Compound  Space group  Case  Method  Remark  Result  lab value
Ag4ScCa2Ge3  P-4m2  -  GGA-PBEsol  -  computed band gap 0.00 eV  -
NiPtCo2  P4/mmm  neutral N interstitial, supercell size: 32 atoms  GGA-PBEsol  -  density of states within about 0.4 eV of the Fermi level 1.158 states/eV per atom; spin polarisation near the Fermi level -53.82 %; net spin moment of the cell 35.29 μB; largest spin moment on one atom 1.813 μB  -
HgZn3STe3  Amm2  (010) surface, 12.7 Å film  r2SCAN meta-GGA  -  surface energy 0.34 J/m2  -
Ni3Mg2Si Laves phase  -  neutral Ni-on-Si antisite, relative to the pure elements, supercell of 24 atoms  GGA-PBEsol  -  formation energy 1.93 eV  -
AlPd5Mg2  Pbam  Pb dopant on a Mg site, sublattice concentration 1/8  GGA-PBEsol  -  density of states within about 0.4 eV of the Fermi level 0.239 states/eV per atom  -
Sb4P3Se  Pm  -  r2SCAN meta-GGA  -  volume 24.7 Å³/atom  -
Cd2BeSeTe2  I-4m2  -  GGA-PBEsol  -  formation energy -0.39 eV/atom  -
TaZr2Se6  C2/m  free-standing 2D crystal, 1L  r2SCAN meta-GGA  -  density of states within about 0.2 eV of the Fermi level 0.335 states/eV per atom  -
BiSr3S4  I4/mmm  -  GGA-PBEsol  -  formation energy -1.67 eV/atom  -
PtIrGe2  P2_1/m  -  r2SCAN meta-GGA  -  lattice constant a 5.540 Å; lattice constant b 3.690 Å; lattice constant c 6.248 Å; density 13.85 g/cm³; mean distance to the nearest neighbour 2.470 Å; β of the conventional cell 90.48 °  -
Ba4Pd4Li3AgZn4  R3m  -  GGA-PBEsol  -  computed band gap 0.00 eV  -
Zn8Mg12SrBa  P-6m2  -  DFT-LDA  doubtful: it includes the strain energy of another functional's geometry  energy of mixing from BaMg6Zn4 and SrMg6Zn4 in the P-6m2 structure -0.406 meV/atom  -
Al4InSc3N8  Pm  neutral vacancy on the Al sublattice (site 3 of 4), supercell size: 48 atoms  r2SCAN+rVV10  -  net spin moment of the cell 3 μB; largest spin moment on one atom 0.568 μB  -
La2Rh4InSn3  P-4m2  -  r2SCAN meta-GGA  -  density of states within about 0.4 eV of the Fermi level 0.678 states/eV per atom  -
ZrRhAs  Pnma  -  DFT-LDA  doubtful: the average over energy may be far from the value at the Fermi level itself, and can even change the other way  density of states within about 0.4 eV of the Fermi level 0.315 states/eV per atom  -
MoAl4  I4/m  -  HISS  -  computed band gap 0.00 eV  -
(101)-oriented RhFeTa4 surface  P4/mcc  3.9 Å slab  SevenNet-0 (machine-learned potential)  -  surface energy 2.47 J/m2  -
SrBi2SnO6  R3  neutral Bi vacancy (site 1 of 2), 30-atom cell  r2SCAN meta-GGA  -  mean outward shift of the defect site's first shell of neighbours 0.203 Å; largest shift of a host atom 0.738 Å  -
Pb3MgS4  C2/m  Ag dopant on a Mg site, sublattice concentration 1/6  HSE06 hybrid DFT  -  substitution energy 3.14 eV  -
zircon gadolinium orthovanadate  -  Eu dopant on a Gd site, sublattice concentration 1/6  BEEF-vdW  -  net spin moment of the cell 41 μB; largest spin moment on one atom 6.759 μB  -
GaPtGe  F-43m  neutral vacancy on the Ga sublattice, supercell size: 24 atoms  r2SCAN meta-GGA  doubtful  density of states within about 0.4 eV of the Fermi level 0.387 states/eV per atom  -
Ag5Pd7  Pmm2  -  optPBE-vdW  -  density of states within about 0.4 eV of the Fermi level 0.833 states/eV per atom  -
TiKPSe5  C2/m  -  PET-OMAD-S (machine-learned potential)  -  volume 27.1 Å³/atom  -
AlCu6Mg  Amm2  -  N12  -  density of states within about 0.4 eV of the Fermi level 0.290 states/eV per atom  -
Zr2SiGeO8  I-4m2  -  HSE06 hybrid DFT  doubtful: two programs disagree under PBEsol  mean distance from Ge to its 4 nearest neighbours 1.729 Å  -
(001)-oriented InCaF6 surface  Fm-3m  17.2 Å slab  r2SCAN meta-GGA  -  computed band gap 0.00 eV  -
(11-20)-oriented Ga2V3TaC2 surface  P3m1  4.4 Å slab  GGA-PBEsol  -  surface energy 2.81 J/m2  -
Nb2PdS2Se4  C2/m  neutral O interstitial, relative to the pure elements, supercell of 27 atoms  optB88-vdW  doubtful: it includes the strain energy of another functional's geometry  formation energy -0.51 eV  -
indium gallium zinc oxide  R3m  B dopant on a Ga site, sublattice concentration 1/4  HLE16  -  computed widest gap near the Fermi level 1.899 eV; computed gap between filled and empty levels 1.899 eV  undoped InGaZnO4 (R-3m): band gap 3.5 eV (single crystal)
Pb7S2Se2Te3  P-1  neutral vacancy on the Pb sublattice (next to 2 Se and 4 Te), relative to the pure elements, supercell of 28 atoms  LDA+SOC  doubtful: it includes the strain energy of another functional's geometry  formation energy 2.05 eV  -
(0001)-oriented PbLi2Na2Sb2 surface  R-3m  8.4 Å slab  HSE06 hybrid DFT  -  computed smallest direct gap 1.255 eV  -
delafossite AgInO2  R-3m  (10-10) surface, 5.7 Å film  r2SCAN meta-GGA  -  surface energy 1.35 J/m2  -